AsLiNa2S4 [I-42m, #121]
functional: r²SCAN
nearest neighbours (As–S): 2.18 Å
nearest neighbours (Li–S): 2.56 Å
nearest neighbours (Na–S): 2.97 Å

K4InCl5 [C2/m]
functional: r2SCAN+rVV10
electron density of states mass: 4.6 m_e
effective density of conduction states at 300 K: 2.5e+20 per cm³
distance to the next conduction band: 0.22 eV
hole mass: 13 m_e
hole density of states mass: 12 m_e
effective density of valence states at 300 K: 1.1e+21 per cm³

HfAgAu [I4mm]
functional: r²SCAN
mean Bader charge (Hf): 1.70 e
mean Bader charge (Ag): -0.54 e
mean Bader charge (Au): -1.16 e

Rb2TlNi2F7 [I4/mmm]
functional: r2SCAN+U
computed least direct gap: 4.09 eV
computed band gap with spin-orbit coupling: 4.06 eV

Zr5Mo [P4/mmm]
functional: r²SCAN
electrons per atom (filled shells, Zr 4d): 3.1
band centre from the Fermi level (filled shells, Zr 4d): -1.39 eV
electrons per atom (filled shells, Mo 4d): 5.4
band centre from the Fermi level (filled shells, Mo 4d): -1.58 eV

Ga12PdU4 [Im-3m, #229]
functional: r²SCAN
computed band gap: 0.0 eV

YCuO3 [Pnma]
functional: r²SCAN
electron density of states mass: 2.6 m_e
effective density of conduction states at 300 K: 1e+20 per cm³
distance to the next conduction band: 0.14 eV
hole mass: 3.2 m_e
hole density of states mass: 5.5 m_e
effective density of valence states at 300 K: 3.3e+20 per cm³

Ag6Ba2GaZn [R-3m, #166]
functional: r²SCAN
energy of formation: -0.2 eV/atom

Nb4NiGa [P4/mcc]
functional: r²SCAN
electrons per atom (filled shells, Nb 4d): 4.2
band centre from the Fermi level (filled shells, Nb 4d): -1.99 eV
electrons per atom (filled shells, Ni 3d): 8.7
band centre from the Fermi level (filled shells, Ni 3d): -2.82 eV
electrons per atom (filled shells, Ga 4s): 1.0
band centre from the Fermi level (filled shells, Ga 4s): -7.17 eV

Ca2Ni2Ga [C2/c]
functional: r²SCAN
energy of formation: -0.3 eV/atom

Ag2GaMg7 [P3m1, #156]
functional: r²SCAN
mean Bader charge (Mg): 1.40 e
mean Bader charge (Ag): -3.27 e
mean Bader charge (Ga): -3.25 e

ScPdZn11 [C2/m]
functional: r²SCAN
absorption of a small sphere in water (400 to 700 nm): 13 μm²/μm³
absorption of a small sphere in water (700 to 1350 nm): 4.0 μm²/μm³